First-principles data

Formula	Space group	Theory	Mean Bader charge (Cs) [e]	Mean Bader charge (Li) [e]	Mean Bader charge (H) [e]	Mean Bader charge (S) [e]
CsLi2S3H3	P21/m	r2SCAN	0.85	0.88	-0.03	-0.85